Simulation summary

We ran r2SCAN meta-GGA on tetragonal ordered Sr₀.₅Ca₀.₅O (space group I4₁/amd) (under uniaxial strain of -1.5% in the [110] direction) and found that its frequency of the lowest Γ-point optical mode (negative values denote imaginary frequencies) is 139.1 cm^-1, its orientationally averaged electronic relative permittivity εr,∞ is 3.530 and its orientationally averaged refractive index in the long-wavelength limit is 1.879.
When Na2MgBrClI2 (space group Immm) is calculated with PET-MAD-S 1.6+D3(BJ) (machine-learned potential), the frequency of the lowest Γ-point optical mode (negative values denote imaginary frequencies) is -59.22 cm^-1.
We ran HSE06 hybrid DFT on rhombohedral RhAlF₆ (space group R3̄) and found that its frequency of the lowest Γ-point optical mode (negative values denote imaginary frequencies) is 143.1 cm^-1.
We ran PBEsol+U on delafossite ScCuO₂ (space group R3̄m) and found that its frequency of the lowest Γ-point optical mode (negative values denote imaginary frequencies) is 129.5 cm^-1.